Calculated properties

crystal, symmetry, system, functional, result
SrMg7Al5, Cm, "neutral Mg-on-Al antisite (12-fold site), 26-atom cell", PBEsol, density of states within about 0.4 eV of the Fermi level 0.393 states/eV per atom
Cs2PoAt6, Fm-3m, "(111) surface, 20.7 Å film", r2SCAN, theoretical smallest direct gap 1.256 eV